* monoclinic Pt2Ru2TiHf3Sb4 (space group C2): r²SCANh computed band-gap energy 1.70 eV
* orthorhombic AlLuMgO4 (space group Imma), -1% uniaxial deformation along [010]: HSE06 hybrid DFT computed band-gap energy 5.04 eV